Calculated properties

r²SCAN gives monoclinic KNaZnP<sub>2</sub>O<sub>7</sub> in P2<sub>1</sub>/c, no. 14 a field gradient Vzz (K) of -1.82 ×10²¹ V/m², a field gradient's asymmetry (K) of 0.93, a quadrupole coupling size (K) of 2.65 MHz, a highest NQR line (K) of 1.51 MHz, a field gradient Vzz (Na) of 0.85 ×10²¹ V/m² and a field gradient's asymmetry (Na) of 0.97.

r²SCAN gives Y2CoP in Amm2 a nearest neighbours (Co–P) of 2.49 Å, a nearest neighbours (Y–Co) of 2.88 Å and a nearest neighbours (Y–P) of 2.88 Å.

r²SCAN gives cubic MgZrRuSn in F-43m, no. 216 a nearest neighbours (Mg–Zr) of 2.85 Å, a nearest neighbours (Ru–Sn) of 2.85 Å and a nearest neighbours (Zr–Ru) of 2.85 Å.

r²SCAN gives monoclinic Ba<sub>8</sub>PtAu<sub>2</sub>Zn in P2/m, no. 10 a sizes of spin moments (with spin-orbit coupling, Zn) of 0.16 μB and a net spin moment (with spin-orbit coupling) of 0.32 μB per formula unit.

r2SCAN+U+rVV10 predicts that trigonal Rb<sub>3</sub>MoCl<sub>6</sub> in P-31c, no. 163 has a nearest neighbours (Mo–Cl) of 2.49 Å and a nearest neighbours (Rb–Cl) of 3.20 Å.

r²SCAN gives monoclinic VAgGa in P2<sub>1</sub>/m, no. 11 a magnetic moment of 0.0 μB per atom.

r2SCAN+U gives tetragonal CuCoF<sub>4</sub> in I4/mcm, no. 140 a calculated band gap of 1.8 eV.

r²SCAN gives trigonal Cs<sub>3</sub>SrNp<sub>2</sub>O<sub>9</sub> in P-3m1, no. 164 a sizes of spin moments (with spin-orbit coupling, Np) of 0.47 μB.